Calculated properties

Formula; Space group; Case; Theory; Remark; Closest ruthenium–germanium distance, charge state -2 [angstrom]; Magnitude of the Ru displacement from its lattice site for defect charge -2 [angstrom]
Ge4Se3S; P-1; Ru-on-Ge substitution (Ru(Ge)), ordered alloy, Wyckoff position 2i with 1 S and 2 Se neighbors at an average distance of 2.53 Å; r2SCAN+rVV10; this charge state isn't settled; 2.38; 0.91